DFT results

Within r2SCAN, the Pb_{Zr} defect in HZO (space group P-1) (ordered phase of the alloy) is found to have a Bader charge of the Pb atom in charge state 0 of 2.23 e and a Bader charge of the Pb atom in charge state -2 of 1.42 e.
Within r2SCAN, the Pb_{Ga} defect in beta-gallium oxide (4i Wyckoff site, 6 O neighbours, mean distance 2.00 Å) is found to have a Bader charge of the Pb atom in charge state +1 of 2.21 e, a Bader charge of the Pb atom in charge state 0 of 1.76 e and a Bader charge of the Pb atom in charge state -1 of 1.40 e.
The Pb_{Hf} defect in baddeleyite-type hafnium oxide was studied in r2SCAN, where its Bader charge of the Pb atom in charge state 0 equals 2.23 e and its Bader charge of the Pb atom in charge state -2 equals 1.43 e.
Within r2SCAN, Pb on Si's site in Si2ON2 (space group Cmc21) is found to have a Bader charge of the Pb atom in charge state 0 of 1.91 e, a Bader charge of the Pb atom in charge state -2 of 1.21 e and a Bader charge of the Pb atom in charge state -4 of 0.71 e.